Calculated properties

L11 PtPd (R-3m, #166) was studied in PBEsol, where its bulk modulus equals 250 GPa. orthorhombic HgZn4S3Te2 (Imm2, #44) was studied in r2SCAN, where its mean electron effective mass equals 0.12 m_e. tetragonal Ti2Ir (I4/mmm, #139) was studied in PBEsol, where its formation energy equals -0.7 eV/atom. trigonal CdPbSSe (P3m1, #156) was studied in AK13, where its hole mass (harmonic mean over directions) equals 1.848 m_e. monoclinic CdN2F2 (C2/m, #12) was studied in r²SCAN+D3(BJ) (remark: doubtful: the result may have an error that comes from the set-up or the analysis), where its highest zone-centre vibration of the computed cell equals 2417 cm⁻¹. Within r2SCAN, trigonal Ir2Mg3 (P-3m1, #164) is found to have a computed band gap of 0.0 eV. cubic BaSnO3 (Pm-3m) was studied in sX-LDA, where its computed band gap equals 3.1 eV. As measured, it has a band gap of 3.1 eV (perovskite). tetragonal BaYSe2F (P4/mmm, #123) ((001) plane strained biaxially by -2%) was studied in BEEF-vdW, where its volume equals 27 Å³/atom.